Computed values

the gas-phase protolysis TaF3I2 + HI → TaF2I3 + HF by transition-state theory with Eckart tunneling on PBE0-D3(BJ)//ωB97X-D3(BJ) (remark: the same calculation in ωB97M-V missed its lab check on rates) → log10 of the rate constant in cm³ molecule⁻¹ s⁻¹ (100 °C, high-pressure limit) -18.6, log10 of the rate constant in cm³ molecule⁻¹ s⁻¹ (200 °C, high-pressure limit) -17.6, log10 of the rate constant in cm³ molecule⁻¹ s⁻¹ (300 °C, high-pressure limit) -16.9, log10 of the rate constant in cm³ molecule⁻¹ s⁻¹ (400 °C, high-pressure limit) -16.5
amorphous HfAl2O5, one Kr atom, at one cell's bottleneck, in a ring of 4 Al, 2 Hf and 6 O atoms, centred 1.54 Å from the nearest atom of the undisturbed glass, closest contact Kr to O 2.54 Å by rev-vdW-DF2 on r²SCAN+rVV10 geometries (remark: not checked against measurements; a learned potential made the glass; bonds of the glass change; a lower path may be missing) → barrier to permeation (highest point of the easiest path through the glass, relative to the free gas) 5.85 eV, barrier to diffusion (highest point of the easiest path through the glass, relative to the lowest site) 4.37 eV
a-In-Ga-O (cation ratio In:Ga = 1:2), O atom (bonded to 1 In and 2 Ga; 3.68 Å from the defect) at interstitial H (charge -1; as a hydroxyl; nearest metals Ga at 2.3 Å, Ga at 2.5 Å, In at 2.5 Å, Ga at 2.9 Å and In at 3.0 Å) by HSE06 on r²SCAN geometries (remark: such values missed their lab check; a learned potential made the glass; metals trap two of the electrons, and in HSE06 such forms are almost never as stable as charge +1; includes a lasting rearrangement of the glass) → quadrupole coupling C_Q of ¹⁷O 4.70 MHz
monoclinic ZrO2 (space group P21/c), Cl on O's site next to a vacancy of O, charge 0, spin 1/2, on the O site with 3 Zr at a mean 2.09 Å and the O site with 3 Zr at a mean 2.09 Å, about C1 symmetry, nucleus: Cl with 4 Zr at 2.42 to 3.11 Å and 2 O at 2.69 to 2.71 Å, part of the defect, 2.42 Å from the atom with the most spin by r²SCAN on HSE06 geometries (remark: the isotropic part lacks core polarization; in a test radical the isotropic part was over 25% off the all-electron value) → isotropic ³⁵Cl hyperfine coupling a 1.49 MHz, axial ³⁵Cl hyperfine coupling b (A∥ = a + 2b) 1.48 MHz
bare β-Si3N4(0001), band of the antisymmetric deformation of CH3 bonded to two Si (mixed with the antisymmetric deformation of CH3 bonded to N; the higher in wavenumber of 2 such; one mode per cell) at the reacting site after the step SiMe3(NMe2) → SiMe3* + NMe2*, 1.5 nm² cell by r²SCAN+rVV10 (remark: the product may have lower forms) → share of the named motion in the band 63 %
gas-phase reaction Ru(cyclo[CHCHCHCHN])(EtCp) + Si(OH)3(Si(OH)3) → Ru(Si(OH)3)(EtCp) + Si(OH)3(cyclo[NCHCHCHCH]), second reactant: a molecular model of an oxygen vacancy, which is an Si-Si bond; surface modeled: silica by ωB97X-D3(BJ) (remark: another of the model's groups binds in the highest saddle, which may lie too low) → activation entropy at 298 K and 1 bar (from separated reactants, singlet path) -231.9 J/(mol K), zero-point contribution to the activation enthalpy (from separated reactants, singlet path) 9.2 kJ/mol
otherwise Cl-passivated Ge(001)-2×1 surface, reaction H2O(g) → OH* + H* (dissociative adsorption) at the two atoms of one dimer (bare Ge and bare Ge), 2.56 nm² surface cell by r²SCAN+rVV10 → length of the new O-Ge bond in the product 1.78 Å, length of the new H-Ge bond in the product 1.53 Å
protonolysis reaction W(CH3O)F5(g) + CH3OH(g) → W(CH3O)2F4(g) + HF(g) by PBE0-D3(BJ)//ωB97X-D3(BJ) (remark: the same calculation in ωB97M-V missed its lab check on activation energies) → activation enthalpy at 298 K (from separated reactants, singlet path) 51.2 kJ/mol